perovskite CaTiO3 with 1 La for Ca and 1 Ga for Ti in 8 formula units, one quasi-random cell, stress-free, space group P1, pseudocubic axes a ≤ b ≤ c, single domain at 0 K and fixed strain by r²SCAN+rVV10 with PBEsol's Born charges and ε∞ (remark: this method missed its lab check; the cell is polar, so this may be a frozen ferroelectric's response; r2SCAN+rVV10 overestimates undoped CaTiO3's permittivity) -> permittivity between fields of ±1 MV/cm (along b) 126, polarization induced by 1 MV/cm (along b, in the stiffer sense) 9.87 μC/cm², energy density stored at 1 MV/cm (along b, in the stiffer sense) 4.14 J/cm³, polarization induced by 1 MV/cm (along b, in the softer sense) 12.30 μC/cm², energy density stored at 1 MV/cm (along b, in the softer sense) 4.62 J/cm³
Sn-doped rutile TiO₂ (1 Sn replacing Ti in 8 formula units), (101) film clamped to the lattice of RuO2, space group P1, the ideal rutile cell's axes, single domain at 0 K and fixed strain by DFT (PBEsol) (remark: the same calculation in r2SCAN+rVV10 missed its lab check; functionals disagree on whether it's polar; for one orientation of the dopants; seems to include a switch that may be irreversible; the cell is polar, so this may be a frozen ferroelectric's response; undoped rutile TiO2 comes out much too soft) -> permittivity between fields of ±1 MV/cm (normal to the film) 252, polarization induced by 1 MV/cm (normal to the film, in the stiffer sense) 14.06 μC/cm², energy density stored at 1 MV/cm (normal to the film, in the stiffer sense) 5.99 J/cm³
rutile TiO2 with 2 Y for Ti and 1 O vacancy in 8 formula units, lowest arrangement found, (110) film clamped to the lattice of SnO2, space group Imm2, the ideal rutile cell's axes a ≤ b, single domain at 0 K and fixed strain by r²SCAN+rVV10 with PBEsol's Born charges and ε∞ (remark: this method missed its lab check; for one orientation of the dopants; undoped rutile TiO2 comes out much too soft) -> permittivity between fields of ±1 MV/cm (normal to the film) 13.8, polarization induced by 1 MV/cm (normal to the film) 1.13 μC/cm², energy density stored at 1 MV/cm (normal to the film) 0.57 J/cm³
Sr₃Zr₂O₇ member of the Ruddlesden-Popper homologous series, (001) film at +2% biaxial strain, space group Cmc21, the ideal Ruddlesden-Popper cell's axes a ≤ b, single domain at 0 K and fixed strain by DFT-LDA (remark: not checked against measurements) -> permittivity between fields of ±1 MV/cm (normal to the film) 16.9, polarization induced by 1 MV/cm (normal to the film) 1.41 μC/cm², energy density stored at 1 MV/cm (normal to the film) 0.71 J/cm³
a (001) superlattice of rutile TiO2 and SiO2, 2 and 1 cation planes in turn, stress-free, space group P21/c, the ideal rutile cell's axes a ≤ b, single domain at 0 K and fixed strain by DFT-LDA (remark: the same calculation in r2SCAN+rVV10 missed its lab check; undoped rutile TiO2 comes out much too soft) -> permittivity between fields of ±1 MV/cm (normal to the layers) 53.1, polarization induced by 1 MV/cm (normal to the layers) 4.61 μC/cm², energy density stored at 1 MV/cm (normal to the layers) 2.31 J/cm³
rutile-phase TiO₂ containing 1 Y in place of Ti and 1 F in place of O per 16 formula units, lowest arrangement found, stress-free, space group Cm, the ideal rutile cell's axes a ≤ b, single domain at 0 K and fixed strain by r²SCAN+rVV10 with PBEsol's Born charges and ε∞ (remark: this method missed its lab check; the rutile cell can't hold a distortion that may lower it; functionals disagree on how polar it is; seems to include a switch that may be irreversible; the cell is polar, so this may be a frozen ferroelectric's response; undoped rutile TiO2 comes out much too soft) -> permittivity between fields of ±1 MV/cm (along b) 240, polarization induced by 1 MV/cm (along b, in the stiffer sense) 16.32 μC/cm², energy density stored at 1 MV/cm (along b, in the stiffer sense) 6.43 J/cm³, polarization induced by 1 MV/cm (along b, in the softer sense) 26.07 μC/cm², energy density stored at 1 MV/cm (along b, in the softer sense) 7.67 J/cm³
anatase TiO₂:Al (2 Al replacing Ti, 1 O vacancy, 8-formula-unit cell), lowest arrangement found, (101) film at -2% biaxial strain, space group P-1, the ideal anatase cell's axes, single domain at 0 K and fixed strain by DFT (PBEsol) (remark: the same calculation in r2SCAN+rVV10 missed its lab check; the anatase cell is partly reconstructed; functionals give different space groups; for one orientation of the dopants) -> permittivity between fields of ±1 MV/cm (normal to the film) 17.1, polarization induced by 1 MV/cm (normal to the film) 1.43 μC/cm², energy density stored at 1 MV/cm (normal to the film) 0.72 J/cm³
perovskite BaTiO3, (001) film at +2% biaxial strain, space group Amm2, pseudocubic axes a ≤ b, single domain at 0 K and fixed strain by r²SCAN+rVV10 with PBEsol's Born charges and ε∞ (remark: this method missed its lab check; the cell is polar, so this may be a frozen ferroelectric's response) -> permittivity between fields of ±1 MV/cm (normal to the film) 112, polarization induced by 1 MV/cm (normal to the film) 9.85 μC/cm², energy density stored at 1 MV/cm (normal to the film) 4.49 J/cm³
TiO₂ in its anatase form, (100) film at 0% biaxial strain, space group I41/amd, the ideal anatase cell's axes, single domain at 0 K and fixed strain by DFT (PBEsol) (remark: the same calculation in r2SCAN+rVV10 missed its lab check) -> permittivity between fields of ±1 MV/cm (normal to the film) 62.8, polarization induced by 1 MV/cm (normal to the film) 5.47 μC/cm², energy density stored at 1 MV/cm (normal to the film) 2.75 J/cm³
rutile TiO2 with 1 Sr for Ti and 2 interstitial H in 16 formula units, lowest arrangement found, stress-free, space group P1, the ideal rutile cell's axes a ≤ b, single domain at 0 K and fixed strain by DFT (PBEsol) (remark: the same calculation in r2SCAN+rVV10 missed its lab check; the rutile cell can't hold a distortion that may lower it; undoped rutile TiO2 comes out much too soft) -> permittivity between fields of ±1 MV/cm (along c) 171, polarization induced by 1 MV/cm (along c, in the stiffer sense) 13.95 μC/cm², energy density stored at 1 MV/cm (along c, in the stiffer sense) 6.65 J/cm³, polarization induced by 1 MV/cm (along c, in the softer sense) 16.15 μC/cm², energy density stored at 1 MV/cm (along c, in the softer sense) 7.97 J/cm³
Ti-site co-substituted SrTiO₃ perovskite (1 Y + 1 Ta, 4-f.u. cell), lowest arrangement found, stress-free, space group P1, pseudocubic axes a ≤ b ≤ c, single domain at 0 K and fixed strain by DFT-LDA (remark: the same calculation in r2SCAN+rVV10 missed its lab check; the cell is polar, so this may be a frozen ferroelectric's response; omits the quantum motion that keeps real SrTiO3 non-polar) -> permittivity between fields of ±1 MV/cm (along a) 92.9, polarization induced by 1 MV/cm (along a, in the stiffer sense) 5.85 μC/cm², energy density stored at 1 MV/cm (along a, in the stiffer sense) 2.72 J/cm³, polarization induced by 1 MV/cm (along a, in the softer sense) 10.43 μC/cm², energy density stored at 1 MV/cm (along a, in the softer sense) 5.47 J/cm³
Ge-doped rutile TiO₂ (1 Ge replacing Ti in 8 formula units), (110) film at +2% biaxial strain, space group C2/m, the ideal rutile cell's axes a ≤ b, single domain at 0 K and fixed strain by r²SCAN+rVV10 with PBEsol's Born charges and ε∞ (remark: this method missed its lab check; functionals disagree on whether it's polar; for one orientation of the dopants; the soft mode is very sensitive to the pseudopotentials; undoped rutile TiO2 comes out much too soft) -> permittivity between fields of ±1 MV/cm (normal to the film) 117, polarization induced by 1 MV/cm (normal to the film) 10.31 μC/cm², energy density stored at 1 MV/cm (normal to the film) 4.89 J/cm³
rutile TiO₂/HfO₂ (101) superlattice, 2 and 1 cation planes in turn, stress-free, space group P21/c, the ideal rutile cell's axes, single domain at 0 K and fixed strain by r²SCAN+rVV10 with PBEsol's Born charges and ε∞ (remark: this method missed its lab check; the rutile cell can't hold a distortion that may lower it; undoped rutile TiO2 comes out much too soft) -> permittivity between fields of ±1 MV/cm (normal to the layers) 77.1, polarization induced by 1 MV/cm (normal to the layers) 6.74 μC/cm², energy density stored at 1 MV/cm (normal to the layers) 3.37 J/cm³
Sn-doped anatase TiO₂ (1 Sn replacing Ti per 8 f.u.), (101) film at +2% biaxial strain, space group Cm, the ideal anatase cell's axes, single domain at 0 K and fixed strain by DFT (PBEsol) (remark: the same calculation in r2SCAN+rVV10 missed its lab check) -> permittivity between fields of ±1 MV/cm (normal to the film) 46.1, polarization induced by 1 MV/cm (normal to the film, in the stiffer sense) 3.96 μC/cm², energy density stored at 1 MV/cm (normal to the film, in the stiffer sense) 1.96 J/cm³
LaAlO₃ with the perovskite structure, (001) film at 0% biaxial strain, space group P-1, pseudocubic axes a ≤ b, single domain at 0 K and fixed strain by DFT-LDA (remark: not checked against measurements; its symmetry isn't settled) -> permittivity between fields of ±1 MV/cm (normal to the film) 25.6, polarization induced by 1 MV/cm (normal to the film) 2.18 μC/cm², energy density stored at 1 MV/cm (normal to the film) 1.09 J/cm³
Sn-doped rutile TiO₂ (7 Sn replacing Ti in 8 formula units), one quasi-random cell, stress-free, space group Immm, the ideal rutile cell's axes a ≤ b, single domain at 0 K and fixed strain by r²SCAN+rVV10 with PBEsol's Born charges and ε∞ (remark: this method missed its lab check; undoped rutile TiO2 comes out much too soft) -> permittivity between fields of ±1 MV/cm (along b) 17.1, polarization induced by 1 MV/cm (along b) 1.42 μC/cm², energy density stored at 1 MV/cm (along b) 0.71 J/cm³
rutile TiO2, (001) film clamped to the lattice of MoO2, space group I-4, the ideal rutile cell's axes a ≤ b, single domain at 0 K and fixed strain by DFT (PBEsol) (remark: the same calculation in r2SCAN+rVV10 missed its lab check; undoped rutile TiO2 comes out much too soft) -> permittivity between fields of ±1 MV/cm (normal to the film) 92.0, polarization induced by 1 MV/cm (normal to the film) 8.06 μC/cm², energy density stored at 1 MV/cm (normal to the film) 4.00 J/cm³
rocksalt MgO/BeO (111) superlattice, 2 and 1 cation planes in turn, stress-free, space group Pc, pseudocubic axes a ≤ b ≤ c, single domain at 0 K and fixed strain by DFT-LDA (remark: not checked against measurements; the rock-salt cell is probably only metastable; the rock-salt cell is far from its ideal form; functionals give different space groups; r2SCAN+rVV10 misses the rise in permittivity seen in real (Be,Mg)O films) -> permittivity between fields of ±1 MV/cm (normal to the layers) 9.74, polarization induced by 1 MV/cm (normal to the layers, in the stiffer sense) 0.77 μC/cm², energy density stored at 1 MV/cm (normal to the layers, in the stiffer sense) 0.38 J/cm³, polarization induced by 1 MV/cm (normal to the layers, in the softer sense) 0.77 μC/cm², energy density stored at 1 MV/cm (normal to the layers, in the softer sense) 0.39 J/cm³
Ge-doped rutile TiO₂ (2 Ge replacing Ti in 8 formula units), one quasi-random cell, stress-free, space group P1, the ideal rutile cell's axes a ≤ b, single domain at 0 K and fixed strain by DFT (PBEsol) (remark: the same calculation in r2SCAN+rVV10 missed its lab check; functionals disagree on whether it's polar; seems to include a switch that may be irreversible; the cell is polar, so this may be a frozen ferroelectric's response; undoped rutile TiO2 comes out much too soft) -> permittivity between fields of ±1 MV/cm (along b) 192, polarization induced by 1 MV/cm (along b, in the stiffer sense) 13.69 μC/cm², energy density stored at 1 MV/cm (along b, in the stiffer sense) 5.26 J/cm³, polarization induced by 1 MV/cm (along b, in the softer sense) 20.16 μC/cm², energy density stored at 1 MV/cm (along b, in the softer sense) 5.05 J/cm³
(001) TiO₂/GeO₂ SL (anatase), 1 and 1 cation planes in turn, stress-free, space group I-4m2, the ideal anatase cell's axes a ≤ b, single domain at 0 K and fixed strain by r²SCAN+rVV10 with PBEsol's Born charges and ε∞ (remark: this method missed its lab check) -> permittivity between fields of ±1 MV/cm (normal to the layers) 12.9, polarization induced by 1 MV/cm (normal to the layers) 1.05 μC/cm², energy density stored at 1 MV/cm (normal to the layers) 0.53 J/cm³
(Lu + Ta)-doped rutile TiO₂ (8-f.u. cell, Ti sites substituted with 1 Lu and 1 Ta), lowest arrangement found, stress-free, space group Cm, the ideal rutile cell's axes a ≤ b, single domain at 0 K and fixed strain by DFT-LDA (remark: the same calculation in r2SCAN+rVV10 missed its lab check; the cell is polar, so this may be a frozen ferroelectric's response; undoped rutile TiO2 comes out much too soft) -> permittivity between fields of ±1 MV/cm (along b) 136, polarization induced by 1 MV/cm (along b, in the stiffer sense) 10.69 μC/cm², energy density stored at 1 MV/cm (along b, in the stiffer sense) 4.96 J/cm³, polarization induced by 1 MV/cm (along b, in the softer sense) 13.14 μC/cm², energy density stored at 1 MV/cm (along b, in the softer sense) 6.80 J/cm³
8-formula-unit anatase TiO₂ cell containing 4 Al_Ti and 2 oxygen vacancies (V_O), lowest arrangement found, stress-free, space group P1, the ideal anatase cell's axes a ≤ b, single domain at 0 K and fixed strain by r²SCAN+rVV10 with PBEsol's Born charges and ε∞ (remark: this method missed its lab check; the anatase cell is probably only metastable; the anatase cell is partly reconstructed) -> permittivity between fields of ±1 MV/cm (along b) 20.4, polarization induced by 1 MV/cm (along b, in the stiffer sense) 1.65 μC/cm², energy density stored at 1 MV/cm (along b, in the stiffer sense) 0.83 J/cm³, polarization induced by 1 MV/cm (along b, in the softer sense) 1.80 μC/cm², energy density stored at 1 MV/cm (along b, in the softer sense) 0.90 J/cm³
anatase TiO2 with 1 Bi for Ti and 1 Ta for Ti in 8 formula units, lowest arrangement found, stress-free, space group P1, the ideal anatase cell's axes a ≤ b, single domain at 0 K and fixed strain by DFT (PBEsol) (remark: the same calculation in r2SCAN+rVV10 missed its lab check; the cell is polar, so this may be a frozen ferroelectric's response) -> permittivity between fields of ±1 MV/cm (along a) 54.3, polarization induced by 1 MV/cm (along a, in the stiffer sense) 4.65 μC/cm², energy density stored at 1 MV/cm (along a, in the stiffer sense) 2.29 J/cm³, polarization induced by 1 MV/cm (along a, in the softer sense) 4.80 μC/cm², energy density stored at 1 MV/cm (along a, in the softer sense) 2.36 J/cm³
Zr-doped anatase TiO₂ (6 Zr replacing Ti per 8 f.u.), one quasi-random cell, stress-free, space group P-1, the ideal anatase cell's axes a ≤ b, single domain at 0 K and fixed strain by DFT (PBEsol) (remark: the same calculation in r2SCAN+rVV10 missed its lab check) -> permittivity between fields of ±1 MV/cm (along b) 27.8, polarization induced by 1 MV/cm (along b) 2.37 μC/cm², energy density stored at 1 MV/cm (along b) 1.18 J/cm³